DFT results

- Mg₃O₂S in P3̄m1: SevenNet-0 (machine-learned potential) average volume per atom 12.2 Å³/atom